[LAK on r2SCAN geometries] amorphous In-Ga-Zn oxide (In:Ga:Zn = 4:1:1), O atom (bonded to 3 In and 1 Ga; 3.28 Å from the defect) at an O vacancy holding one H (charge -1; as H on metal; the missing O was bonded to 2 In, 1 Ga and 1 Zn; nearest metals In at 1.7 Å, Ga at 1.8 Å, Zn at 2.3 Å, In at 2.5 Å and Zn at 3.8 Å) (remark: such values missed their lab check; a learned potential made the glass; metals trap two of the electrons, and in HSE06 such forms are almost never as stable as charge +1): electric quadrupole coupling constant C_Q of the O-17 nucleus = 2.62 MHz
[RPBE//rev-vdW-DF2] reaction Zr(CH3CH(CH2)CH3)F3* → ZrF3* + CH3CH(CH2)CH3* on Al-terminated D023-ZrAl3(110): activation energy from the adsorbed reactant = 1.03 eV
[LAK on r2SCAN geometries] amorphous Ga-Zn oxide (Ga:Zn = 1:1), O vacancy holding one H (charge 0; as H on metal; the missing O was bonded to 1 Ga and 3 Zn; nearest metals Zn at 1.8 Å, Zn at 1.9 Å, Ga at 1.9 Å, Ga at 2.9 Å and Zn at 3.0 Å) (remark: not checked against measurements; a learned potential made the glass; it may ionize in a larger cell; this form is never the stable one in HSE06): standard deviation of the complete electron paramagnetic resonance line shape from hyperfine coupling to indium, gallium and hydrogen nuclei = 158.9 mT, rms width of the whole ESR spectrum from In, Ga and H hyperfine coupling with the dominant nucleus omitted = 8.7 mT, spin participation ratio (as a fraction of a cell of about 160 atoms) = 0.027
[HISS] Mg on Al's site near the interface of amorphous Al2O3 on amorphous InGa3Zn2O8, 0.0 Å into the amorphous InGa3Zn2O8 from interface 1, at a site bonded to 5 O (remark: one site in one model; a metastable level in HSE06; the same calculation in HSE06 missed its lab check): ε(0/-1) − E_VBM, a-InGa3Zn2O8 = 1.16 eV
[r2SCAN meta-GGA] non-crystalline In–Ga–Zn oxide with [In]:[Ga]:[Zn] = 1:4:1, O atom (bonded to 1 In, 1 Ga and 1 Zn; 3.86 Å from the defect) at an O vacancy (charge +2; the missing O was bonded to 2 Ga and 1 Zn; nearest metals Ga at 1.9 Å, Zn at 2.1 Å, Ga at 2.6 Å, Ga at 3.4 Å and Ga at 3.4 Å) (remark: not checked against measurements; a learned potential made the glass; includes a lasting rearrangement of the glass; without the cell's charged background, about 0.2 eV higher per unit of positive charge; with the core hole its sign may differ): initial-state ΔBE(O 1s) vs. the O mean in the defect-free film = -0.23 eV, initial-state O 1s core-level shift (CLS) from the same atom's binding energy in the pristine structure = 0.04 eV
[HSE06 on r2SCAN geometries] amorphous GaZnO_x (Ga/Zn = 1/5), Zn atom (bonded to 4 O; 3.93 Å from the defect) at an O vacancy holding two H (charge 0; as two H on metals; the missing O was bonded to 4 Zn; nearest metals Zn at 1.6 Å, Zn at 2.1 Å, Zn at 2.1 Å, Zn at 2.7 Å and Zn at 3.5 Å) (remark: such values missed their lab check; a learned potential made the glass; includes a lasting rearrangement of the glass): ⁶⁷Zn C_Q = -24.2 MHz
[r2SCAN meta-GGA] Ag diffusion along the coincidence interface of Cu(111) with bcc Ta(110), near-coincidence match 14:10, rotated through 10.2°, Ta layer strained in plane by 3.1% and -2.7% (remark: this method missed its lab check; an idealized interface): Q ∥ [-101] (incl. any defect formation) = 1.53 eV, Q ∥ [1-21] (incl. any defect formation) = 1.53 eV, activation energy difference relative to bulk diffusion, along the easiest direction = -0.27 eV, difference between grain-boundary and bulk activation energies plus segregation energy (lowest-barrier direction) = -0.44 eV
[HSE06-D3(BJ)//r2SCAN+rVV10 with a ωB97M-V cluster correction] β-Si3N4(10-10) with 4.5 NH2 and 4.5 NH per nm², etch step (*N)3Si(NH2) + HCl(g) → (*N)3SiCl + NH3(g) (HCl replacing NH2), 1.32 nm² cell (remark: r2SCAN+rVV10 missed its lab check on barriers; a higher saddle may lie on the way; a lower path may exist; the saddle covers only a later part of the step; the saddle covers only part of the step): energy barrier for the back reaction from the adsorbed product complex = 0.63 eV
[r2SCAN meta-GGA] amorphous In2O3, O atom (bonded to 4 In; 1.74 Å from the defect) at interstitial H (charge +1; as a hydroxyl; nearest metals In at 2.6 Å, In at 2.6 Å, In at 2.6 Å, In at 2.7 Å and In at 2.8 Å) (remark: not checked against measurements; a learned potential made the glass; without the cell's charged background, about 0.2 eV higher per unit of positive charge; with the core hole its sign may differ): initial-state ΔBE(O 1s) vs. the O mean in the defect-free film = 0.52 eV, initial-state O 1s core-level shift (CLS) from the same atom's binding energy in the pristine structure = 0.22 eV
[ωB97X-D3(BJ)] product complex for the gas-phase protonolysis reaction HfH2Cl2 + H2 → HfH3Cl + HCl, in the singlet electronic state: entropy change from the isolated reactants at 298 K and 1 bar = -98.0 J/(mol K), q_Hirshfeld (first reactant fragment) = 0.03 e
[PBEsol on HSE06 geometries] amorphous Al2O3 film on a β-Ga2O3(-201) substrate, O vacancy (charge 0; 2.6 Å into the amorphous Al2O3 from the interface; nearest its centre are Al at 1.5 Å, Al at 1.8 Å and Al at 1.9 Å) in a stack (remark: atoms' shifts narrowly missed their lab check; one small model of the interface; the glass has partly ordered): defect-induced initial-state O 1s binding-energy shift for one atom 3.3 Å from the defect center (higher-valued of 2 site types at that distance) = 0.10 eV, Al 2p ΔBE due to the defect (initial state, single atom, r = 3.3 Å from the defect centre) = -0.07 eV, initial-state contribution to the defect-induced Al 2p binding-energy shift ΔEB of an individual atom 3.5 Å from the defect center (algebraically lower of 2 distinct shifts at that distance) = 0.04 eV, defect-induced initial-state Al 2p binding-energy shift for one atom 3.5 Å from the defect center (higher-valued of 2 site types at that distance) = 0.14 eV
[optB88-vdW//rev-vdW-DF2] bimolecular surface reaction of Al(CH3)3 and MoO2I2 adsorbates to Al(CH3)3I and MoO2I adsorbates on the (111) face of molybdenum (remark: the same calculation in rev-vdW-DF2 missed its lab check; a bond is so stretched that an adsorbate may be little more than its pieces; the barrier may be far too high, as the path may not begin at the reactant's lowest pose; only an estimate, as no saddle converged; further bonds break past the saddle): activation barrier with respect to the separately adsorbed reactants = 3.17 eV